Computed values

[harmonic transition-state theory on optB88-vdW//rev-vdW-DF2] reaction Rh(acac)(cod)* + O* → Rh(cyclo[CH2CH2CHCHCH2CHCHCH])(acac)* + OH* on Rh(211), acac: acetylacetonate, cod: 1,5-cyclooctadiene (remark: the same calculation in rev-vdW-DF2 missed its lab check on barriers; further bonds break past the saddle): log10 of the forward rate constant in site⁻¹ s⁻¹ at 200 °C and unit coverages = 0.3, log10 of the forward rate constant in site⁻¹ s⁻¹ at 300 °C and unit coverages = 2.5, log10 of the forward rate constant in site⁻¹ s⁻¹ at 400 °C and unit coverages = 4.1, common logarithm of the rate constant of the back reaction in s⁻¹ per site, at 300 °C and unit coverages = -11.2
[DFT (PBEsol)] Cu [Fm-3m, #225], solute Ru on the (111) surface, Ru substituting for an edge Cu atom of the close-packed B-type step (triangular microfacet) on unreconstructed vicinal (332), terrace width 11.7 Å, one Ru per 7.6 Å of step: local magnetic moment on Ru = 0.5 μ_B
[r²SCAN+rVV10] hydrogenated amorphous silicon carbide (SiC:H) with 42% H (modelled as Si40C44H60), reaction Si-H + H2 → Si-H + H2 of one molecule with one Si-H bond, at one 1.48 Å bond picked as typical, with the attacked Si bonded to H at 1.48, C at 1.84, C at 1.88 and C at 1.95 Å, and the leaving H to 1 Si, with the molecule beside it, before it reacts (remark: the glass is a bond-switching model): net atomic charge on the attacked Si (Bader) = 2.71 e, Bader effective charge of the departing H atom = -0.67 e, Bader charge q of the attacking H from the incoming molecule = 0.01 e, q_Bader(transferred H) = -0.03 e
[r²SCAN+rVV10] amorphous HfO2 with a surface OH density of 6.7 nm⁻², C atom (bonded to H, O and C, and to O of the surface) of intact adsorbed MeCHO, adsorbate coverage of 0.84 per nm² (remark: one small patch, and a learned potential made the glass; a bond of the surface opens): bond distance R(C–H) = 1.10 Å, bond distance R(C–O) = 1.39 Å, d_C-C = 1.50 Å, adsorbate–substrate bond distance d(C–O) = 1.45 Å, height above the topmost non-hydrogen atom of the adsorbate-free surface = -0.7 Å